DFT results

DFT-PBEsol predicts that a (001)-oriented diiron arsenide surface (P4/nmm, #129) (t_film = 11.6 Å) has a WF of 3.96 eV.

DFT-r2SCAN gives a (100)-oriented HfNi2Si2 surface (I4/mmm, #139) (t_film = 3.7 Å) a WF of 4.48 eV.

vdW-DF-cx gives a sheet of MoReS4 (Cm) (1 layer) a WF of 4.64 eV.

DFT-PBE gives a (110)-oriented HfZrN2 surface (P4/mmm, #123) (t_film = 6.8 Å) a WF of 2.13 eV.